Computed values

- alpha-cristobalite SiO2, -1% uniaxial strain along [001]: non-SCC DFTB (tight binding) lowest zone-center optical phonon frequency (negative if imaginary) 42.16 cm⁻¹
- simple cubic Bi: revPBE+SOC average DOS within approximately ±0.2 eV of the Fermi level 0.581 states/eV per atom, mean Fermi speed 12.71 10⁵ m/s